We ran DFT-PBEsol on W3MoO12 (P4) (+2% uniaxial strain along [001]) and found that its mean transverse strain is -0.326 %.
When BaFe2P2O8 (P-1) (+0.8% uniaxial strain along [010]) is calculated with DFT-r2SCAN (remark: doubtful: the cell's symmetry or starting geometry may have kept it from a lower structure), the mean transverse strain is -0.139 %.
When tetragonal BaNi2As2 (ε_[110] = +2.4%, uniaxial) is calculated with DFT-PBEsol, the mean transverse strain is -0.993 %.
We ran DFT-PBE on chalcopyrite copper indium diselenide (I-42d, #122) (ε_[001] = -3%, uniaxial) and found that its mean transverse strain is 1.191 %.
We ran DFT-PBE on GdCuSn (P63mc, #186) (ε_[1-100] = -1%, uniaxial) and found that its mean transverse strain is 0.303 %.
When ordered Ta0.5Nb0.5N (P321, #150) (ε_[1-100] = -0.75%, uniaxial) is calculated with DFT-PBEsol, the mean transverse strain is 0.195 %.
When Fe2RhNi (P4/mmm, #123) (ε_[001] = +0.75%, uniaxial) is calculated with DFT-PBE, the mean transverse strain is -0.268 %.
When FeCo2Si6 (P-3m1, #164) (ε_[0001] = +1%, uniaxial) is calculated with DFT-PBEsol, the mean transverse strain is -0.338 %.
We ran DFT-PBE on LaNdCuO4 (I4mm) (-2.4% uniaxial strain along [110]) and found that its mean transverse strain is 0.646 %.
When Ga4PbSi (R3m, #160) (ε_[0001] = -1%, uniaxial) is calculated with DFT-PBEsol, the mean transverse strain is 0.388 %.
We ran DFT-r2SCAN on Sc2InN3 (P-3m1) (+2% uniaxial strain along [0001]) and found that its mean transverse strain is -0.346 %.
We ran DFT-PBE on ZrNb2V3N6 (P3m1, #156) (ε_[0001] = +1%, uniaxial) and found that its mean transverse strain is -0.210 %.
When In3GaTeSe3 (P3m1) (-2.4% uniaxial strain along [1-100]) is calculated with PBE+D3(BJ), the mean transverse strain is 0.673 %.
We ran DFT-PBEsol on wurtzite aluminum phosphide (ε_[11-20] = +3%, uniaxial) and found that its mean transverse strain is -0.815 %.
When WMo3S4Se4 (P3m1, #156) (ε_[11-20] = -3%, uniaxial) is calculated with PBE+D3(BJ), the mean transverse strain is 0.511 %.
When Cu2ZnSnS4 (CZTS) (I-4, #82) (ε_[001] = -2%, uniaxial) is calculated with DFT-PBEsol, the mean transverse strain is 0.796 %.
We ran DFT-PBE on LiCl (P63mc) (-0.8% uniaxial strain along [0001]) and found that its mean transverse strain is 0.253 %.
When Mg2SnGeO6 (R3, #146) (ε_[11-20] = -1%, uniaxial) is calculated with DFT-PBE, the mean transverse strain is 0.282 %.
When TaSiC2 (P3m1, #156) (ε_[11-20] = -4.5%, uniaxial) is calculated with DFT (LDA), the mean transverse strain is 0.995 %.
We ran DFT-PBEsol on Al2PAs (R3m) (+1.5% uniaxial strain along [0001]) and found that its mean transverse strain is -0.313 %.
We ran DFT-r2SCAN on LaTeCl (P4/nmm, #129) (ε_[110] = -2.4%, uniaxial) and found that its mean transverse strain is 0.561 %.
When PbHfO3 (lead hafnate) (P4mm, #99) (ε_[001] = -0.8%, uniaxial) is calculated with DFT-PBEsol, the mean transverse strain is 0.226 %.
When beta-lithium aluminum hydride (ε_[001] = +2%, uniaxial) is calculated with DFT-PBEsol, the mean transverse strain is -0.248 %.
When Sr3ZrTiRuO9 (P3m1, #156) (ε_[0001] = -1.6%, uniaxial) is calculated with DFT-PBEsol, the mean transverse strain is 0.494 %.
When SnGe3 (P3m1) (+1.2% uniaxial strain along [0001]) is calculated with DFT-PBEsol, the mean transverse strain is -0.195 %.
When ZrTiN2 (P4/mmm) (-1% uniaxial strain along [001]) is calculated with DFT-PBEsol, the mean transverse strain is 0.154 %.
When ordered Hf0.4Ti0.6N (R-3m, #166) (ε_[0001] = +1.6%, uniaxial) is calculated with DFT-PBEsol, the mean transverse strain is -0.448 %.
We ran DFT-PBEsol on anatase-type tin dioxide (I41/amd, #141) (ε_[110] = -1%, uniaxial) and found that its mean transverse strain is 0.401 %.
When VTaC2 (R-3m, #166) (ε_[0001] = +2.25%, uniaxial) is calculated with DFT-PBE, the mean transverse strain is -0.500 %.
When PbSi4C7 (P-6) (+1.5% uniaxial strain along [1-100]) is calculated with PBE+D3(BJ), the mean transverse strain is -0.349 %.
We ran DFT-PBE on Mg3Cd2Zn3O8 (P3m1, #156) (ε_[1-100] = +3%, uniaxial) and found that its mean transverse strain is -1.004 %.
When ordered W0.75Mo0.25Se2 (P-6m2, #187) (ε_[1-100] = -0.75%, uniaxial) is calculated with rev-vdW-DF2, the mean transverse strain is 0.133 %.